Computed values

| crystal | system | theory | remark | number of broken back bonds in the cell |
|---|---|---|---|---|
| Ru(10-10) + 8.7 N/nm² (adsorbed on the bare surface) | 0.92 nm² cell | r2SCAN+rVV10 | r2SCAN+rVV10's magnetism here may be an artefact | 0 |